Task: estimate the LC-ωPBE-D3(BJ)/SMD//B3LYP-D4 result for the aqueous cleavage of the Si-O bond of SiF3-OSi(OH)3 (a cluster model of SiO2) by water (helped by H2SO4) (3 further explicit waters, etchant at 1 mol/L, its parts already together, associative path) (remark: this method missed its lab check; no saddle was found, so a constrained structure stands in for it).
Answer: Gibbs energy of activation Δ‡G for TS1 measured from the isolated reactants (formation of the Si-O bond, 25 °C) 25.8 kJ mol⁻¹

Task: estimate the r²SCAN with spin–orbit coupling + Boltzmann transport with a constant mean free path result for Ca5Cu2Cd (I4/mcm) (r2SCAN structure) (remark: the same calculation in r2SCAN missed its lab check; a component's sign depends on the scattering that is assumed).
Answer: low-field ordinary Hall constant at 295 K for a field applied along the a direction (positive if hole-like) -0.723 ×10⁻¹⁰ m³/C, RH (ordinary, B → 0, B ∥ c, T = 295 K, negative if electron-like) -0.190 ×10⁻¹⁰ m³/C and direction-averaged ordinary low-field Hall coefficient RH at 295 K (negative for electrons) -0.545 ×10⁻¹⁰ m³/C

Task: estimate the HSE06 on r²SCAN geometries result for an O atom (bonded to 1 In, 1 Ga and 1 Zn at 1.85 to 2.11 Å) in amorphous form of InGaZnO₄ (defect-free, melt-quenched sample 7) (remark: such values missed their lab check; a learned potential made the glass).
Answer: ¹⁷O quadrupole coupling C_Q (eQV_zz/h) 6.12 MHz

Q: What does r2SCAN meta-GGA give for interstitial Zr in 4H-silicon carbide (at the energy minimum of the migration path) (remark: not checked against measurements)?
A: The lowest principal value of the elastic dipole tensor for q = +4, EF = E_VBM (positive = expansive) is 19.6 eV, the second-largest principal value of the elastic dipole tensor Pij at q = +4 with the Fermi level at the valence band edge (positive sign for expansion) is 37.6 eV and the P1 in the +4 charge state for EF = Ev (elastic dipole principal values ordered P1 ≥ P2 ≥ P3, positive for dilatation of the crystal) is 37.6 eV.

Q: What does optB88-vdW//rev-vdW-DF2 give for the decomposition of adsorbed SiI₂ to adsorbed SiI and adsorbed I on silicon-terminated TiSi(210) (indexed with b < c < a) (remark: not checked against measurements; a bond is so stretched that an adsorbate may be little more than its pieces)?
A: The energy of reaction with all species adsorbed separately is 0.12 eV.

Q: What does r2SCAN meta-GGA give for a Si dangling bond (backed by two O and one Si) with As in place of the Si near the interface of SiO2 on Si(110) (1.4 Å into the a-SiO₂ from interface 1) (remark: one site in one model; shallow levels aren't counted)?
A: The stable defect charge state q from VBM to CBM of Si is 0.00 e.

Q: What does ωB97M-V without VV10//ωB97X-D3(BJ) give for gaseous RhF4 (name: rhodium tetrafluoride) (remark: not checked against measurements)?
A: The isotropic static electronic polarizability is 6.50 Å³.

Q: What does LAK give for CaPtCd (Pnma) (r2SCAN structure, axes b < a < c)?
A: The (ρ₀λ)_a, constant mean free path is 19.8 ×10⁻¹⁶ Ω m², the ρ₀λ product along b (constant mean free path approximation) is 17.1 ×10⁻¹⁶ Ω m², the ρ₀λ product along c (constant mean free path approximation) is 16.7 ×10⁻¹⁶ Ω m² and the resistivity scaling figure of merit ρλ (constant-λ approximation, from orientation-averaged σ) is 17.7 ×10⁻¹⁶ Ω m².

Q: What does r²SCAN-D4//ωB97X-D3(BJ) give for the gas-phase dissociative ionization e⁻ + IrMe → Ir⁺ + CH3 + 2 e⁻ (remark: not checked against measurements; a ground state's spin is unsure)?
A: The thermochemical reaction threshold ΔE(0 K) is 11.72 eV.

Q: What does rev-vdW-DF2//r²SCAN+rVV10 give for the reaction O-H* + AlMe3 → O-AlMe2* + CH4 (AlMe3 = trimethylaluminium) at a full inhibitor layer of acetic acid (bound by AcOH + OH* → C2H3O2* + H2O; 5.4 per nm²), less one molecule per cell, on amorphous Al2O3 with 7.2 OH per nm² (1.11 nm² cell) (remark: not checked against measurements; one patch of a glass that a learned potential made; the reference layer relaxed to a lower form; the slab has a lower form)?
A: The reaction energy from the separated reactants to the adsorbed products is -2.15 eV and the reaction energy including product desorption, relative to the separated reactants is -2.04 eV.

Q: What does ωB97M-V/SMD//B3LYP-D4 give for the aqueous cleavage of the Si-H bond of Si(BH3⁻)(SiH3)(OH)-H (a cluster model of silicon with boron) by water (3 further explicit waters, in pure water, an alternative to the lowest path found, dissociative path) (remark: this method missed its lab check; rough, as a constrained structure stands in for a saddle)?
A: The activation free energy at 25 °C (largest rise from the reactants or any earlier minimum) is 154.8 kJ mol⁻¹.

Q: What does PBE0-D3(BJ)//ωB97X-D3(BJ) give for the SiFI₂ + F⁺ + 2e⁻ channel in the electron ionization of gas-phase SiF₂I₂ (remark: not checked against measurements)?
A: The thermochemical reaction threshold ΔE(0 K) is 23.60 eV.